First-principles data

LaAl [Cmcm] by r2SCAN -> energy below which phonons contribute half of the electrical resistivity at 77 K 11 meV
face-centered cubic Th by PBEsol + SOC -> energy below which phonons contribute half of the electrical resistivity at 77 K 9.1 meV